Calculated properties

At the r²SCAN level, trinickel diborate kotoite shows a shear modulus of 82 GPa and a Young's modulus E of 212 GPa.

At the r²SCAN+rVV10 level, lithium zirconium sulfide (LiZrS$_{2}$) (#166) shows a shear modulus of 45 GPa and a Young's modulus E of 111 GPa.